First-principles data

Calculations on LiAsI4 (space group C2/m) with PET-OMAD-S+D3(BJ) (machine-learned potential) yield a lowest optical phonon at the zone centre (negative if imaginary) of 48.39 cm⁻¹. With r2SCAN+rVV10, we obtain for Sn3GeO8 (space group Cmmm) an electron effective mass of 0.21 m_e. With PBEsol, we obtain for trigonal Zn3Cd3S5Se (space group P3m1, no. 156) an electron effective mass of 0.13 m_e. Calculations on trigonal Al2Nb8C3N3 (space group P-3m1, no. 164) (+2.25% uniaxial strain along [0001]) with MACE-MPA-0 (machine-learned potential) yield a volume of 13 Å³/atom. Calculations on tetragonal Ni6FeMn (space group P4/mmm, no. 123) (+1.6% biaxial strain in the (001) plane, other dimensions held) with PBE yield a mean distance to the nearest neighbour of 2.528 Å, a shortest distance from Fe to its first shell of neighbours of 2.520 Å and a longest distance from Fe to its first shell of neighbours of 2.554 Å. With HSE06@PBE, we obtain for orthorhombic Ge2SbS2I3 (space group Cmcm, no. 63) a calculated smallest direct gap of 1.361 eV. With PBE, we obtain for Zr3Mn8Zn (space group Cm) a volume of 14 Å³/atom. With revPBE, we obtain for hexagonal BiLiNa2O4 (space group P-6m2, no. 187) a volume of 15 Å³/atom.